| crystal | system | functional | d_min(Mo-Ir) at the Mo solute [Å] | Bader charge of solute Mo [e] | molybdenum solute atomic volume from Voronoi analysis [Å^3] |
|---|---|---|---|---|---|
| molybdenum impurity at the CSL Σ5 (210)[001] symmetric tilt boundary in fcc iridium | most stable site, solute coverage of 1 atom per 0.83 nm² | r2SCAN meta-GGA | 2.59 | 1.23 | 14.1 |